Q: What does DFT-r2SCAN give for Cs2LaF5 [Pnma]?
A: The compression modulus is 33 GPa.

Task: estimate the r2SCAN+U result for gallium vanadium oxide (GaV₂O₄) [I4₁md].
Answer: compression modulus 207 GPa